Calculated properties

Formula & Functional & Remark & Relative energy of substitutional Al, referenced to the most stable Al state there [eV] & Energy of substitutional Al paired with an Cu-site vacancy, relative to the lowest-energy Al state there [eV] \\
\hline
Al diffusion along the Σ7 (111) twist grain boundary in fcc Cu & r2SCAN & this method missed its lab check & 0.00 & 0.56 \\